| Compound | System | Theory | Remark | log10 k_b (s⁻¹ per site, unit coverages) at 300 °C |
|---|---|---|---|---|
| reaction NiO(iPr-dad)* → Ni(iPr-dad)* + O* on Ni(111) | iPr-dad: 1,4-diisopropyl-1,4-diazabutadiene | harmonic transition-state theory on r2SCAN+rVV10//rev-vdW-DF2 | the same calculation in rev-vdW-DF2 missed its lab check on barriers; the saddle has no imaginary mode on a rigid slab | 13.1 |
| the reaction Si(CH3)(CHCH2)* → SiCHCH2* + CH3* on Al/Cu-terminated θ-CuAl2(101) | - | harmonic transition-state theory on rev-vdW-DF2 | this method missed its lab check on barriers | 3.4 |
| CoCl2* dissociation to CoCl* and Cl* on the Co/Si-terminated CoSi(100) surface with 13.7 preadsorbed Si atoms per nm² | 1.17 nm² cell | harmonic transition-state theory on optB88-vdW//rev-vdW-DF2 | the same calculation in rev-vdW-DF2 missed its lab check on clean surfaces' barriers; the surface itself rearranges; the layer rearranges into a higher form than its reference, and a lower one may exist; the saddle has no imaginary mode on a rigid slab | 5.3 |
| reaction Ni(tmeda)Cl2* + Si* → Ni(tmeda)Cl* + SiCl* on Ni/Si-terminated NiSi(010) (axes b < a < c) | tmeda: tetramethylethylenediamine | harmonic transition-state theory on r2SCAN+rVV10//rev-vdW-DF2 | the same calculation in rev-vdW-DF2 missed its lab check on barriers; only an estimate, as no saddle converged; further bonds break past the saddle | 5.3 |